Simulation summary

amorphous Ta66Zr34 oxide was studied in r2SCAN+rVV10 (remark: a learned potential made the glass), where its density equals 7.170 g/cm³, its Young's modulus equals 111 GPa, its mean coordination of the cations equals 5.98, its mean bond length equals 2.027 Å and its formation energy equals -3.22 eV/atom. Within r2SCAN+rVV10, GeAsTeSe glass (atomic ratio Ge:As:Te:Se = 34:10:26:30) (remark: a learned potential made the glass) is found to have a density of 4.880 g/cm³, a Young's modulus of 22.3 GPa, a mean coordination of 2.76, a mean bond length of 2.509 Å and a formation energy of -0.0535 eV/atom. Within r2SCAN+rVV10, amorphous Al65Si16Hf10Zr9 oxide (remark: a learned potential made the glass) is found to have a density of 4.046 g/cm³, a Young's modulus of 141 GPa, a mean coordination of the cations of 4.83, a mean bond length of 1.862 Å and a formation energy of -3.26 eV/atom. Within r2SCAN+rVV10, amorphous Zn73Si27 oxide (remark: a learned potential made the glass) is found to have a density of 4.425 g/cm³, a Young's modulus of 78.6 GPa, a mean coordination of the cations of 4.14, a mean bond length of 1.896 Å and a formation energy of -2.06 eV/atom. GeSeS glass (atomic ratio Ge:Se:S = 24:46:30) was studied in r2SCAN+rVV10 (remark: a learned potential made the glass), where its density equals 3.522 g/cm³, its Young's modulus equals 13.0 GPa, its mean coordination equals 2.48, its mean bond length equals 2.305 Å and its formation energy equals -0.158 eV/atom. Within r2SCAN+rVV10, Hf21.2Al8.9Mg7.1O62.8 glass (remark: a learned potential made the glass) is found to have a density of 7.274 g/cm³, a Young's modulus of 159 GPa, a mean coordination of the cations of 5.68, a mean bond length of 2.034 Å and a formation energy of -3.50 eV/atom. Within r²SCAN, glassy FeBP (atomic ratio Fe:B:P = 64:18:18) (remark: a learned potential made the glass) is found to have a density of 6.754 g/cm³, a mean coordination of 11.4, a mean bond length of 2.439 Å and a formation energy of -0.0954 eV/atom. GeTeSe glass (atomic ratio Ge:Te:Se = 35:34:31) was studied in r2SCAN+rVV10 (remark: a learned potential made the glass), where its density equals 4.969 g/cm³, its Young's modulus equals 21.9 GPa, its mean coordination equals 2.73, its mean bond length equals 2.536 Å and its formation energy equals -0.0598 eV/atom. glassy CoNiZrHf (atomic ratio Co:Ni:Zr:Hf = 57:18:14:11) was studied in r²SCAN (remark: a learned potential made the glass), where its density equals 9.476 g/cm³, its mean bond length equals 2.664 Å and its formation energy equals -0.101 eV/atom. amorphous Zn53Al24In23 oxide was studied in r2SCAN+rVV10 (remark: a learned potential made the glass), where its density equals 5.298 g/cm³, its Young's modulus equals 103 GPa, its mean coordination of the cations equals 4.56, its mean bond length equals 1.989 Å and its formation energy equals -2.04 eV/atom. Ta19.5Hf8.8La2.1O69.6 glass was studied in r2SCAN+rVV10 (remark: a learned potential made the glass), where its density equals 8.026 g/cm³, its Young's modulus equals 107 GPa, its mean coordination of the cations equals 6.06, its mean bond length equals 2.060 Å and its formation energy equals -3.27 eV/atom. Y20.9Sr10Hf9.2O59.8 glass was studied in r2SCAN+rVV10 (remark: a learned potential made the glass), where its density equals 5.839 g/cm³, its Young's modulus equals 90.6 GPa, its mean coordination of the cations equals 6.09, its mean bond length equals 2.310 Å and its formation energy equals -3.63 eV/atom. amorphous Si42Al23Mg23Sr12 oxynitride with 44% N was studied in r2SCAN+rVV10 (remark: a learned potential made the glass), where its density equals 3.172 g/cm³, its Young's modulus equals 131 GPa, its mean coordination of the cations equals 4.50, its mean bond length equals 1.982 Å and its formation energy equals -2.22 eV/atom. GeSe glass (atomic ratio Ge:Se = 32:68) was studied in r2SCAN+rVV10 (remark: a learned potential made the glass), where its density equals 4.142 g/cm³, its Young's modulus equals 15.6 GPa, its mean coordination equals 2.64, its mean bond length equals 2.380 Å and its formation energy equals -0.193 eV/atom. Within a learned potential, Si16.2La13.6Al7O63.2 glass is found to have a density of 4.072 g/cm³, a number density of 69.21 atoms/nm³ and a mean coordination of the cations of 5.212. Within r2SCAN+rVV10, amorphous Al60Y40 oxide (remark: a learned potential made the glass) is found to have a density of 4.041 g/cm³, a Young's modulus of 121 GPa, a mean coordination of the cations of 5.25, a mean bond length of 2.054 Å and a formation energy of -3.49 eV/atom.